Simulation summary

formula  symmetry  case  method  remark  result
ZrB2  P6/mmm  Au migration by the vacancy mechanism, on Zr's site, paired with a vacancy of Zr  PBEsol on r2SCAN geometries  not checked against measurements; activation energies built on it missed their lab check  migration energy in the (001) plane 4.86 eV; Em (3D), upper bound 8.45 eV; highest transition-state energy among the impurity hops, referenced to the ground-state impurity–vacancy complex 4.86 eV
Co in place of one Cu atom in the top plane of the Cu(111) surface  -  -  rev-vdW-DF2  -  height of Co relative to the top atomic plane of the clean surface -0.06 Å; distance of Co from the ideal lattice position 0.06 Å; distance from the cobalt atom to its nearest copper neighbor 2.48 Å; net charge on cobalt (Bader partitioning) 0.05 e; ΔM_slab 1.3 μB; maximum displacement of the host atoms 0.03 Å
clean (-111) face of HfO2 in the monoclinic phase  -  C atom (bonded to 3 H and C) of intact adsorbed BuSH, adsorbed at a surface density of 0.76 × 10¹⁴ per cm²  PBEsol ΔSCF on r2SCAN+rVV10 geometries  its lab check passed, but had no case like this  BE(C 1s) relative to E_vac of the surface prior to adsorption (single-line experimental calibration) 289.76 eV
zinc-blende GaAs  -  complex formed by substitutional N on the As site and substitutional Mg on the Ga site (N_{As}–Mg_{Ga}), charge -1, C3v symmetry, local vibrational mode: the 2nd highest of 3, mainly a stretch of Mg-N  PBEsol at r2SCAN's lattice  -  harmonic frequency calculated in the 64-atom host supercell with one k-point 483 cm^-1
Cl substituting for Rh at the Σ5 (310)[001] symmetric tilt grain boundary in CsCl-type RhAl  -  substituting on the most compressed Rh site, one solute atom per 0.84 nm²  r2SCAN  not checked against measurements; the solute relaxes over 1 Å off that site  segregation energy E_seg (zero: solute substituting in bulk RhAl, negative: bound) -1.10 eV
SiCl3N(C(CH3)(NCH(CH3)2))(CH(CH3)2) adsorbed on Ni/Si-terminated NiSi(010) (axes b < a < c)  -  -  RPBE//rev-vdW-DF2  the same calculation in rev-vdW-DF2 missed its lab check; a lower, chelated state may have been missed; may include a sideways shift of the top layer, which this method favours  formation energy w.r.t. CH4(g), NH3(g), SiH4(g), HCl(g) and H2(g) 6.79 eV
Si-site vacancy close to the interface of a ZrO2/SiO2 bilayer on Si(001)  -  7.2 Å deep on the Si side of interface 1, upper Si(001)/SiO2, 4-fold Si-bonded site, Fermi level at the valence-band maximum of Si, relative to Si  r2SCAN  one site in one model; the defect moves or rebonds away from this site; not checked against measurements  E_f (q = -1) 4.32 eV
interstitial H defect in the near-interface region of a SiO2/4H-SiC(11-20) stack  -  distance to interface 1 = 1.8 Å, in a-SiO2, CN(O) = 1 at q = +1, CN(O) = 1 at q = -1  HSE06  one site in one model; the H stays a proton, with its electrons on the stack's own atoms; this method missed its lab check  A_iso(C-13) at the site of maximum spin density, q = 0 98.6 MHz
wurtzite GaN  P63mc  substitutional W on the Ga site (W_{Ga}), charge +2, spin 1/2, about Cs symmetry, nucleus: Ga with 4 N at 1.92 to 2.00 Å, 3.27 Å from the atom with the most spin, mean of 2 alike  PBEsol on HSE06 geometries  the isotropic part lacks core polarization  ⁶⁹Ga isotropic hyperfine coupling 140 MHz; Ga-69 dipolar hyperfine constant A_dip (A∥ = A_iso + 2A_dip) 7.29 MHz
Bi_5 cluster on a 1T-PtSe2 monolayer  -  lowest-lying isomer found, unreacted with the support  PBEsol  the same calculation in r2SCAN+rVV10 missed its lab check  island binding energy per atom with respect to well-separated adatoms (> 0 if bound) 1.59 eV; reaction energy for cluster(N) → cluster(N−1) + isolated adatom, all adsorbed 1.36 eV; Eb = (E_slab + n E_atom − E_cluster/slab)/n 2.47 eV; ΔE of fission into supported clusters of size 3 and 2 1.97 eV
oxygen vacancy (V_O) close to the interface of indium-terminated InP(001) with HfO2  -  1.2 Å into the amorphous HfO2 from interface 1, the upper cation-terminated (001) face of InP against HfO2, at a site bonded to 2 Hf + 1 In  HSE06  one site in one model; a metastable level; a nearby site is lower; a lower state of another sort isn't counted; a lower structure may be missing; this method missed its lab check  vertical CTL from q = +1 to q = +2 with respect to the InP VBM 0.33 eV; E_rel (q: +1 → +2, after the vertical transition) 0.83 eV; mass-weighted displacement ΔQ between charge states +2 and +1 7.4 amu^½ Å
a-SiO2 with 4.1 surface OH sites per nm²  -  band of the antisymmetric deformation of CH3 bonded to N (3 modes per cell) at the reacting site before the step O-H* + (O)2Hf(C5H5)(NMe2)* → (O)3Hf(C5H5)* + HNMe2 (earlier: HfCp(NMe2)3 binds at O-H and loses NMe2 as HNMe2, then the grafted group loses NMe2 as HNMe2 to another O-H), in-plane cell area of 1.5 nm²  rev-vdW-DF2  not checked against measurements; one small patch, and a learned potential made the glass  IR intensity per cell with the field normal to the surface 10 km/mol
HfO2:Y (Pca2₁, 6.25% cation-site substitution, 1.56% of O sites vacant for charge balance)  -  biaxially strained (+2%) (111) film, single Hf30Y2O63 SQS, coherent polarization reversal by exchange of the polar and nonpolar spacer layers  r2SCAN+rVV10  this method missed its lab check; another path to the same state is lower; real films switch at far lower fields  Ec,int from the path's maximum slope, forward direction 15.4 MV/cm; homogeneous-switching coercive field from the path's steepest slope, backward 13.4 MV/cm
Al(CH3)2Cl on Al3Sc(111) with mixed Al/Sc termination and a Me-amd precoverage of 2.5 per nm²  -  2.03 nm² cell, Me-amd: N,N'-dimethylacetamidinate  rev-vdW-DF2  this method missed its lab check on clean surfaces; an adsorbed state may be short-lived; the clean surface's cell may differ in width; it binds differently on the clean surface  E_ads − E_ads(clean surface), positive if weaker 0.24 eV
PH3 adsorbed on RuAl(110) exposing both Al and Ru atoms  -  -  optB88-vdW//rev-vdW-DF2  the same calculation in rev-vdW-DF2 missed its lab check; some starts fell apart, so it may be short-lived  adsorption energy, with more negative values meaning stronger binding -1.68 eV
non-crystalline Al3O3N  -  reaction Al-O + H2 → Al-H + H-O of one molecule with one Al-O bond, at one 1.78 Å bond picked for a low product, with the attacked Al bonded to 4 O and 1 N, and the leaving O to 3 Al at angles of 131° and 134° to the bond  transition-state theory on r2SCAN+rVV10  not checked against measurements; a learned potential made the glass; other bonds change too; may be several orders of magnitude too high; the search is unsure in glasses with a metal; rough, as the saddle's unstable mode wasn't resolved; the attacked bond doesn't fully break; no tunnelling or back reaction  log₁₀ k (k in s⁻¹, from the reactant complex, 25 °C) -3.9; base-10 logarithm of the per-bond reaction rate in s⁻¹ under equilibrium with the gas phase (p = 1 bar, T = 25 °C) -24.4